{"formula": "V_O near the m-HfO2(001)/a-SiO2 interface", "case": "distance to interface 2 = 1.9 Å, in a-SiO2, Si coordination number 2", "xc": "HISS", "remark": "one site in one model; shallow levels aren't counted; a nearby site is lower; a lower state of another sort isn't counted", "stable charge state with the Fermi level at the VBM of monoclinic HfO2 [e]": 2, "stable q for E_F = CBM of monoclinic HfO2 [e]": 0.00}